DFT results

Task: estimate the DD-PBE0 result for interstitial molecular O₂ in amorphous InGaZnO₄ quenched at 270 K/ps (cavity-adjacent position occupied in the 0 charge state by spin-triplet O₂, with a 2.59 Å In–O bond and the second O uncoordinated by metal) (remark: a learned potential made the glass; not checked against measurements, and a related check on crystals missed; one site in one model).
Answer: (0/-2) charge transition level below the CBM 0.99 eV, (0/-1) charge transition level below the CBM 1.48 eV and (-1/-2) charge transition level below the CBM 0.50 eV